Computed values

| Formula | Symmetry | System | Functional | Remark | Result |
|---|---|---|---|---|---|
| Cu₂CdGeTe₂S₂ | Fmm2, orthorhombic | free carriers (electrons) | HSE06+SOC | - | thermopower S with 1e+18 carriers/cm³ at 900 K -392 μV/K; thermopower S with 1e+19 carriers/cm³ at 900 K -310 μV/K; thermopower S with 1e+20 carriers/cm³ at 900 K -143 μV/K |
| Sr₆CaZr(BO₃)₆ | R-3, rhombohedral | mobile holes (h⁺) | r2SCAN+SOC | The holes are so heavy that they may hop rather than move in bands, which the calculation assumes | thermopower S with 1e+18 carriers/cm³ at 900 K 848 μV/K; thermopower S with 1e+19 carriers/cm³ at 900 K 649 μV/K; thermopower S with 1e+20 carriers/cm³ at 900 K 451 μV/K; thermopower S with 1e+21 carriers/cm³ at 900 K 253 μV/K |
| CdPo | F-43m, cubic | mobile holes (h⁺) | r2SCAN+SOC | The undoped crystal's own electrons and holes change the coefficient by 10 μV/K or more up to 10¹⁹ per cm³ at 300 K, up to 10¹⁹ at 600 K and up to 10²⁰ at 900 K, and the second set's often at heavier doping and lower temperature too. Those values, of which some even have their sign reversed, hang on the gap, and on giving electrons and holes the same relaxation time. r2SCAN can close a real gap. HSE06 gives these bands no gap | thermopower S with 1e+18 carriers/cm³ at 900 K -39 μV/K; thermopower S with 1e+19 carriers/cm³ at 900 K 1 μV/K; thermopower S with 1e+20 carriers/cm³ at 900 K 158 μV/K; thermopower S with 1e+21 carriers/cm³ at 900 K 71 μV/K |
| 2H-WSe₂ | P6₃/mmc, hexagonal | free carriers (electrons) | r2SCAN+SOC | The undoped crystal's own electrons and holes change the coefficient by 10 μV/K or more up to 10¹⁸ per cm³ at 900 K, and the second set's often at heavier doping and lower temperature too. Those values hang on the gap, and on giving electrons and holes the same relaxation time. r2SCAN usually makes a gap too narrow. HSE06 gives these bands a gap of 1.40 eV | thermopower S with 1e+18 carriers/cm³ at 900 K -654 μV/K; thermopower S with 1e+19 carriers/cm³ at 900 K -521 μV/K; thermopower S with 1e+20 carriers/cm³ at 900 K -326 μV/K; thermopower S with 1e+21 carriers/cm³ at 900 K -149 μV/K |
| ordered Cd₀.₅Zn₀.₅Se | R3m, rhombohedral | mobile holes (h⁺) | r2SCAN+SOC | - | thermopower S with 1e+18 carriers/cm³ at 900 K 660 μV/K; thermopower S with 1e+19 carriers/cm³ at 900 K 467 μV/K; thermopower S with 1e+20 carriers/cm³ at 900 K 279 μV/K; thermopower S with 1e+21 carriers/cm³ at 900 K 128 μV/K |
| ordered PbZr₀.₇₅Ti₀.₂₅O₃ | I4mm, tetragonal | mobile holes (h⁺) | r2SCAN+SOC | - | thermopower S with 1e+18 carriers/cm³ at 900 K 654 μV/K; thermopower S with 1e+19 carriers/cm³ at 900 K 456 μV/K; thermopower S with 1e+20 carriers/cm³ at 900 K 263 μV/K; thermopower S with 1e+21 carriers/cm³ at 900 K 108 μV/K |
| orthorhombic Pb₂Sb₂O₇ | Ima2, orthorhombic | mobile holes (h⁺) | r2SCAN+SOC | - | thermopower S with 1e+18 carriers/cm³ at 900 K 811 μV/K; thermopower S with 1e+19 carriers/cm³ at 900 K 612 μV/K; thermopower S with 1e+20 carriers/cm³ at 900 K 414 μV/K; thermopower S with 1e+21 carriers/cm³ at 900 K 216 μV/K |
| tetragonal KN₃ | I4/mcm, tetragonal | mobile holes (h⁺) | r2SCAN+SOC | - | thermopower S with 1e+18 carriers/cm³ at 900 K 781 μV/K; thermopower S with 1e+19 carriers/cm³ at 900 K 583 μV/K; thermopower S with 1e+20 carriers/cm³ at 900 K 386 μV/K; thermopower S with 1e+21 carriers/cm³ at 900 K 197 μV/K |
| RhPS₄ | P-1, triclinic | free carriers (electrons) | HSE06+SOC | - | thermopower S with 1e+18 carriers/cm³ at 900 K -741 μV/K; thermopower S with 1e+19 carriers/cm³ at 900 K -542 μV/K; thermopower S with 1e+20 carriers/cm³ at 900 K -346 μV/K; thermopower S with 1e+21 carriers/cm³ at 900 K -163 μV/K |
| YCuMgSe₃ | P2₁/m, monoclinic | free carriers (electrons) | HSE06+SOC | - | thermopower S with 1e+18 carriers/cm³ at 900 K -548 μV/K; thermopower S with 1e+19 carriers/cm³ at 900 K -352 μV/K; thermopower S with 1e+20 carriers/cm³ at 900 K -168 μV/K |
| ordered In₀.₇₅Al₀.₂₅Sb | I-42m, tetragonal | mobile holes (h⁺) | HSE06+SOC | - | thermopower S with 1e+18 carriers/cm³ at 900 K 424 μV/K; thermopower S with 1e+19 carriers/cm³ at 900 K 369 μV/K; thermopower S with 1e+20 carriers/cm³ at 900 K 189 μV/K; thermopower S with 1e+21 carriers/cm³ at 900 K 75 μV/K |
| Mg3ZnO4 | R-3m | electrons | HSE06+SOC | - | thermopower S with 1e+18 carriers/cm³ at 900 K -506 μV/K; thermopower S with 1e+19 carriers/cm³ at 900 K -310 μV/K; thermopower S with 1e+20 carriers/cm³ at 900 K -134 μV/K |
| ZnTe | - | mobile holes (h⁺) | r2SCAN+SOC | - | thermopower S with 1e+18 carriers/cm³ at 900 K 607 μV/K; thermopower S with 1e+19 carriers/cm³ at 900 K 410 μV/K; thermopower S with 1e+20 carriers/cm³ at 900 K 222 μV/K; thermopower S with 1e+21 carriers/cm³ at 900 K 87 μV/K |
| AgSnF₅ | C2/c, monoclinic | mobile holes (h⁺) | HSE06+SOC | The holes are so heavy that they may hop rather than move in bands, which the calculation assumes | thermopower S with 1e+18 carriers/cm³ at 900 K 866 μV/K; thermopower S with 1e+19 carriers/cm³ at 900 K 668 μV/K; thermopower S with 1e+20 carriers/cm³ at 900 K 469 μV/K; thermopower S with 1e+21 carriers/cm³ at 900 K 270 μV/K |
| ordered BaZr₀.₁₂₅Ti₀.₈₇₅O₃ | I4mm, tetragonal | mobile holes (h⁺) | HSE06+SOC | - | thermopower S with 1e+18 carriers/cm³ at 900 K 753 μV/K; thermopower S with 1e+19 carriers/cm³ at 900 K 555 μV/K; thermopower S with 1e+20 carriers/cm³ at 900 K 357 μV/K; thermopower S with 1e+21 carriers/cm³ at 900 K 164 μV/K |
| Ca₃MgSe₄ | P4/mmm, tetragonal | free carriers (electrons) | HSE06+SOC | - | thermopower S with 1e+18 carriers/cm³ at 900 K -593 μV/K; thermopower S with 1e+19 carriers/cm³ at 900 K -396 μV/K; thermopower S with 1e+20 carriers/cm³ at 900 K -213 μV/K; thermopower S with 1e+21 carriers/cm³ at 900 K -95 μV/K |